Calculated properties

1. AuNi₄Co₂Fe (Pmm2, orthorhombic): DFT (PBEsol) longest distance from Ni to its first shell of neighbours 2.623 Å